Computed values

compound & case & method & remark & result \\
\hline
TS of the addition reaction MoOF$_4$(g) + SiH$_4$(g) → MoH(SiH$_3$O)F$_4$(g) & singlet-state reaction & ωB97X-D3(BJ) & - & magnitude of the imaginary frequency 417 cm-1; Mo-Si distance (additional bond between the two reactants) 2.87 Å; Mo-Si Mayer bond order (additional bond between the two reactants) 0.27; total Hirshfeld charge on the first reactant's atoms -0.07 e \\
reaction Ni(tmeda)Cl2* + SiH3* → Ni(tmeda)Cl* + SiH3Cl* on Si-terminated NiSi2(111) & tmeda: tetramethylethylenediamine & harmonic transition-state theory on r2SCAN+rVV10//rev-vdW-DF2 & the same calculation in rev-vdW-DF2 missed its lab check on barriers; the path may rise further; only an estimate, as no saddle converged; further bonds break past the saddle & log10 of the forward rate constant in s⁻¹ (200 °C, per site at unit coverages) -0.3; log10 of the forward rate constant in s⁻¹ (300 °C, per site at unit coverages) 1.8; log10 of the forward rate constant in s⁻¹ (400 °C, per site at unit coverages) 3.2; log10 of the backward rate constant in s⁻¹ (300 °C, per site at unit coverages) -2.7 \\
the gas-phase dissociative electron attachment e⁻ + NbF5(CO) → NbF4(CO)⁻ + F & - & r2SCAN-D4//ωB97X-D3(BJ) & not checked against measurements & thermochemical threshold energy at 0 K 2.91 eV \\
amorphous TiO$_2$ surface bearing 4.1 OH groups per nm² & reaction O-H* + Ru(tmm)(CO)3 → O-Ru(CO)3(tmm·H)* (Ru(tmm)(CO)3 = tricarbonyl(trimethylenemethane)ruthenium) at a full inhibitor layer of aniline (bound by aniline + OH* → C6H6N* + H2O; 2.7 per nm²), slab cell with a surface area of 1.46 nm² & optB88-vdW//r2SCAN+rVV10 & not checked against measurements; an unconfirmed saddle; one patch of a glass that a learned potential made & transition-state energy (relative to the separated reactants) 0.45 eV; activation barrier (from the adsorbed state) 1.54 eV; shift of the transition-state energy by the inhibitor (inhibited less uninhibited surface, each at its best site) 0.35 eV \\